Task: estimate the ωB97M-V/SMD//B3LYP-D4 result for IM3 in the hydrolysis of the Si-N bond of Si(NH₂)F₂-N(SiH₃)₂ (Si₃N₄ cluster model) by water with NH₃ as helper, in aqueous solution (3 further explicit waters, etchant at 1 mol/L, associative path; at this point: adduct).
Answer: Wiberg bond index (WBI) for the Si-N bond to the departing group 0.75, IAO-derived charge of the silicon center 1.89 e, leaving-nitrogen IAO charge -1.32 e and Wiberg bond index of the newly formed Si–O bond 0.77

Q: What does ωB97M-V/SMD//B3LYP-D4 give for INT3 of Si-N bond hydrolysis in the SiF₃-N(CH₃)₂ cluster model of SiCN in water (3 further explicit waters, in pure water, associative path; at this point: adduct)?
A: The Wiberg bond index (WBI) for the Si-N bond to the departing group is 0.42, the IAO-derived charge of the silicon center is 2.00 e, the leaving-nitrogen IAO charge is -0.48 e and the Wiberg bond index of the newly formed Si–O bond is 0.75.

Q: What does ωB97M-V/SMD//B3LYP-D4 give for the first transition state in the aqueous cleavage of the Si-N bond of Si(NH2)F2-N(SiH3)2 (a cluster model of silicon nitride) by F⁻ with NH4⁺ (3 further explicit waters, etchant at 1 mol/L, its parts already together, associative path; at this point: Si-F forms) (remark: the vibrations don't confirm a saddle)?
A: The Wiberg bond index (WBI) for the Si-N bond to the departing group is 0.80, the IAO-derived charge of the silicon center is 1.95 e and the leaving-nitrogen IAO charge is -1.34 e.

Task: estimate the ωB97M-V/SMD//B3LYP-D4 result for intermediate 1 for Si-N cleavage of Si(NH₂)₂(OH)-NHSiH₃ (Si3N4 cluster model) by HF in aqueous solution (no further explicit waters, etchant at 1 mol/L, associative path; at this point: adduct).
Answer: Wiberg bond index (WBI) for the Si-N bond to the departing group 0.73, IAO-derived charge of the silicon center 1.81 e, leaving-nitrogen IAO charge -1.20 e and Wiberg bond index of the newly formed Si–F bond 0.47

Task: estimate the ωB97M-V/SMD//B3LYP-D4 result for the second intermediate in the aqueous cleavage of the Si-N bond of Si(NH2)2(OH)-NHSiH3 (a cluster model of silicon nitride) by acid hydrolysis with H3O⁺ (6 further explicit waters, etchant at 1 mol/L, associative path; at this point: adduct).
Answer: Wiberg bond index (WBI) for the Si-N bond to the departing group 0.76, IAO-derived charge of the silicon center 1.77 e and leaving-nitrogen IAO charge -1.18 e

Q: What does ωB97M-V/SMD//B3LYP-D4 give for TS3 for Si–N cleavage in Si(OH)₃-NHSiH₃ (Si3N4 cluster model) by HF₂⁻ in water (4 further explicit waters, etchant at 1 mol/L, associative path; at this point: Si-N breaks)?
A: The Wiberg bond index (WBI) for the Si-N bond to the departing group is 0.21, the IAO-derived charge of the silicon center is 1.93 e and the leaving-nitrogen IAO charge is -0.97 e.

Q: What does ωB97M-V/SMD//B3LYP-D4 give for the first transition state in the aqueous cleavage of the Si-N bond of Si(NH2)(OH)2-N(SiH3)2 (a cluster model of silicon nitride) by HO2⁻ (keeping its O-O bond) (3 further explicit waters, etchant at 1 mol/L, associative path; at this point: Si-O forms)?
A: The Wiberg bond index (WBI) for the Si-N bond to the departing group is 0.66, the IAO-derived charge of the silicon center is 1.80 e, the leaving-nitrogen IAO charge is -1.33 e and the Wiberg bond order (WBO) of the forming silicon–oxygen bond is 0.19.